formula, space group, case, theory, δ(Ir) relative to metallic Ir [mm/s]
tetragonal PdIrLa2As2O2, "P-4m2, No. 115", Mössbauer hyperfine parameters of 193Ir, r2SCAN, -0.57
tetragonal AlIr2ZrCa, "I-4m2, No. 119", Mössbauer hyperfine parameters of 193Ir, r2SCAN, 2.13
monoclinic Ir2RhLa6, "C2/c, No. 15", Mössbauer hyperfine parameters of 193Ir, r2SCAN, 3.72
orthorhombic IrVTaTi, "Pmmm, No. 47", Mössbauer hyperfine parameters of 193Ir, r2SCAN, 1.65
tetragonal In2Ir4Mg2B, "I4/mmm, No. 139", Mössbauer hyperfine parameters of 193Ir, r2SCAN, -0.52
orthorhombic IrSr3Ge3, "Cmcm, No. 63", Mössbauer hyperfine parameters of 193Ir, r2SCAN, -0.12
ScIrGa2, P21/m, 193Ir Mössbauer spectrum, r2SCAN, 0.60
Th2IrI2, C2/m, 193Ir Mössbauer spectrum, r2SCAN+rVV10, 3.94
hexagonal IrRuInBa3O9, "P63mc, No. 186", Mössbauer hyperfine parameters of 193Ir, r2SCAN, -0.75
orthorhombic IrNb5Ta6, "Immm, No. 71", Mössbauer hyperfine parameters of 193Ir, r2SCAN, 1.15
tetragonal Ir2La5Sb, "I4/mcm, No. 140", Mössbauer hyperfine parameters of 193Ir, r2SCAN, 2.55
hexagonal IrCaO3, "P6322, No. 182", Mössbauer hyperfine parameters of 193Ir, r2SCAN, -0.95
orthorhombic Bi2IrMg6, "Immm, No. 71", Mössbauer hyperfine parameters of 193Ir, r2SCAN+rVV10, 0.91
hexagonal IrRuB2, "P-6m2, No. 187", Mössbauer hyperfine parameters of 193Ir, r2SCAN, -0.30
tetragonal IrRhYB2, "I-4m2, No. 119", Mössbauer hyperfine parameters of 193Ir, r2SCAN, 0.60
rhombohedral IrAg2NaCl6, "R-3, No. 148", Mössbauer hyperfine parameters of 193Ir, r2SCAN, -2.00
rhombohedral Al2IrBa, "R-3m, No. 166", Mössbauer hyperfine parameters of 193Ir, r2SCAN, 0.72
Ir2Lu2O7 pyrochlore, -, Mössbauer hyperfine parameters of 193Ir, r2SCAN, -0.96
orthorhombic Ga3IrSr4, "Pmm2, No. 25", Mössbauer hyperfine parameters of 193Ir, r2SCAN, 1.37
monoclinic IrBiCl6, "C2, No. 5", Mössbauer hyperfine parameters of 193Ir, r2SCAN+rVV10, -2.01
tetragonal PtIrCaGe2, "P4/nmm, No. 129", Mössbauer hyperfine parameters of 193Ir, r2SCAN, -0.55
Sc4Co3Ir, Pmmm, 193Ir Mössbauer spectrum, r2SCAN, 1.72
orthorhombic IrSc3, "Cmcm, No. 63", Mössbauer hyperfine parameters of 193Ir, r2SCAN, 2.77
monoclinic HgIrP2O8, "C2/m, No. 12", Mössbauer hyperfine parameters of 193Ir, r2SCAN, -1.61